DFT results

Calculations on monoclinic AgInSc2Se4 (P2/m, no. 10) with PET-MAD-S 1.6 (machine-learned potential) yield a lowest optical phonon at the zone centre (negative if imaginary) of -35.43 cm⁻¹.

With HSE, we obtain for orthorhombic Zr3GeP (Cmcm, no. 63) a lowest optical phonon at the zone centre (negative if imaginary) of 93.12 cm⁻¹.

Calculations on LiAlZr2O6 (Pmm2) with SevenNet-l3i5 (machine-learned potential) yield a lowest optical phonon at the zone centre (negative if imaginary) of -280.9 cm⁻¹.

With HSE, we obtain for tetragonal Zn6NbHf (P4/mmm, no. 123) a lowest optical phonon at the zone centre (negative if imaginary) of 104.8 cm⁻¹.

With PET-OMAD-S (machine-learned potential), we obtain for tetragonal Ta8V (I4/mmm, no. 139) a lowest optical phonon at the zone centre (negative if imaginary) of 59.29 cm⁻¹.

Calculations on orthorhombic BiLi9Sb2 (Immm, no. 71) with GGA-PBEsol yield a lowest optical phonon at the zone centre (negative if imaginary) of 43.22 cm⁻¹.

With HSE, we obtain for monoclinic Cr3Mo2C2 (C2/m, no. 12) a lowest optical phonon at the zone centre (negative if imaginary) of 160.3 cm⁻¹.

With MACE-MPA-0+D3(BJ) (machine-learned potential), we obtain for monoclinic Bi4MgSrO8 (Cm, no. 8) a lowest optical phonon at the zone centre (negative if imaginary) of -26.79 cm⁻¹.

Calculations on hexagonal Rh3CaSi2 (P6/mmm, no. 191) with LDA yield a lowest optical phonon at the zone centre (negative if imaginary) of 91.85 cm⁻¹.

With PET-OMat-S (machine-learned potential), we obtain for rhombohedral Ni2RuGe4 (R-3m, no. 166) a lowest optical phonon at the zone centre (negative if imaginary) of 93.32 cm⁻¹.

Calculations on tetragonal WY2 (I4/mmm, no. 139) (pressure: 4 GPa) with HSE yield a lowest optical phonon at the zone centre (negative if imaginary) of 109.5 cm⁻¹.

Calculations on PbHg2ZnTe4 (I-4) with SG4 yield a lowest optical phonon at the zone centre (negative if imaginary) of 15.15 cm⁻¹.

Calculations on orthorhombic Al5P2Bi3 (Imm2, no. 44) with MACE-MPA-0 (machine-learned potential) yield a lowest optical phonon at the zone centre (negative if imaginary) of 42.35 cm⁻¹.

With GGA-PBEsol, we obtain for tetragonal NbW2Ge2 (P4/mbm, no. 127) a lowest optical phonon at the zone centre (negative if imaginary) of -38.15 cm⁻¹.

With GGA-PBEsol, we obtain for hexagonal Ti2ScB6 (P6/mmm, no. 191) a lowest optical phonon at the zone centre (negative if imaginary) of 283.9 cm⁻¹.

With MACE-MPA-0 (machine-learned potential), we obtain for rhombohedral Cr2TaC2 (R-3m, no. 166) a lowest optical phonon at the zone centre (negative if imaginary) of 168.1 cm⁻¹.